compound & case & functional & remark & ¹⁷O quadrupolar coupling constant C_Q [MHz] \\
\hline
a-InGaZnO$_4$ (low density, 5.53 g/cc) & O atom (bonded to 1 Ga and 3 Zn at 1.93 to 2.02 Å), quenched structure 7, no defects & LAK on r2SCAN geometries & such values missed their lab check; a learned potential made the glass & 2.07 \\